Simulation summary

Formula & Case & Functional & Remark & Reaction energy to the adsorbed products relative to the separated reactants (annealed surface) [eV] \\
\hline
bare Ru(0001) surface & reaction MeSH → CH3S* + H* (by C-H scission; MeSH = methanethiol), cell footprint 1.01 nm² & RPBE//r2SCAN+rVV10 & not checked against measurements & -0.70 \\